DFT results

When Nb on Hf's site next to interstitial N in monoclinic HfO2 (space group P21/c) (charge +1, spin 1/2, about C1 symmetry, nucleus: O with 1 Nb at 1.98 Å and 2 Hf at 2.10 to 2.14 Å, 2.9 Å from the atom with the most spin) is calculated with r2SCAN on HSE06 geometries (remark: this charge is never the stable one; in a test radical the isotropic part was over 25% off the all-electron value), the isotropic ¹⁷O hyperfine coupling a is -4.68 MHz and the axial ¹⁷O hyperfine coupling b (A∥ = a + 2b) is -3.01 MHz.
We ran PBEsol on the band of the Si-O stretch of OH bonded to Al and Si (one mode per cell) at the reacting site after the step O-SiMe3* + Al2Me6 → O-Al2Me5* + SiMe4 (earlier: SiMe3(NMe2) binds at O-H and loses NMe2 as HNMe2) on low-cristobalite SiO2(101) (single-silanol coverage: 4.9 nm⁻²) (simulation cell of 1.6 nm²) (remark: such values missed their lab check in r2SCAN+rVV10; the product may have lower forms) and found that its harmonic wavenumber is 801 cm-1.